DFT results

When the reaction (CH3)2NNH2* → N(CH3)2* + NH2* on Ru(0001) precovered with 2.9 tmm per nm² (1.02 nm² cell, tmm: trimethylenemethane) is calculated with rev-vdW-DF2, the breaking N–N bond length in the transition state is 1.92 Å, the TS imaginary mode frequency with a frozen slab (absolute value) is 342 1/cm, the Q$_{ads}$^TS (Bader, net) is -0.16 e and the ZPVE correction to the forward barrier height is -0.08 eV. We ran rev-vdW-DF2 on the reaction N2H4* → 2 NH2* on Ir(111) precovered with 1.9 acac per nm² (1.61 nm² cell, acac: acetylacetonate) and found that its breaking N–N bond length in the transition state is 1.89 Å, its TS imaginary mode frequency with a frozen slab (absolute value) is 316 1/cm, its Q$_{ads}$^TS (Bader, net) is 0.05 e and its ZPVE correction to the forward barrier height is -0.09 eV.